| Formula | Symmetry | Theory | Remark | Net magnetic moment [μB/atom] |
|---|---|---|---|---|
| Sc3Si2 | P4/mbm | r2SCAN+rVV10 | the magnetic order is undecided | 0.12 |
| Ca2Fe2O7 | Fd-3m | r2SCAN | - | 0.54 |
| GaKH4P4O14 | P-1 | r2SCAN+rVV10 | - | 0.00 |
| NiBe7Ag16Ge8S32 | C2 | r2SCANh | the magnetic order is undecided | 0.03 |
| Sr7PbTa16O48 | Cm | r2SCANh | - | 0.00 |
| skutterudite Ir2Sn3Te3 | R-3 | r2SCAN+rVV10 | - | 0.00 |
| AgAuSe (silver gold selenide) | Cmcm | r2SCAN | - | 0.00 |
| ThSc3P4 (thorium scandium phosphide) | Cmmm | r2SCAN+rVV10 | - | 0.00 |
| Li2SrPbO4 (lithium strontium lead oxide) | I-42m | r2SCAN | - | 0.00 |
| Mg8Pb intermetallic | I4/mmm | r2SCAN | - | 0.00 |
| GaGeSe3 | P-31m | r2SCAN+rVV10 | - | 0.00 |
| MnZnTeO6 | P-31c | r2SCAN+U | - | 0.00 |
| Nd2Zr2O7 | Fd-3m | r2SCAN+rVV10 | 4f moments left out | 0.00 |
| Cu3Au-type Pt3Sc | - | r2SCAN | - | 0.00 |
| Li2SnI6 (lithium tin iodide) | P-31m | r2SCAN+rVV10 | - | 0.00 |
| Ag2GeTeS2 | Cmc2_1 | r2SCAN+rVV10 | - | 0.00 |
| V2SiO5 | P-1 | r2SCAN | the magnetic order is undecided | 0.00 |
| Nd2Mo3O12 | Pbcn | r2SCAN | 4f moments left out | 0.00 |
| Hg3OCl4 | P2_13 | r2SCAN | - | 0.00 |
| CdSe | P4/nmm | r2SCAN+rVV10 | - | 0.00 |
| Tl2ZnTe2 (thallium zinc telluride) | Ibam | r2SCAN+rVV10 | - | 0.00 |
| Ru2LaAsN | Cmcm | r2SCAN | - | 0.00 |
| Ni3Sn2Sb (nickel tin antimonide) | Cmcm | r2SCAN | - | 0.00 |
| Hf8GeC3N16 | P-3m1 | r2SCANh | - | 0.00 |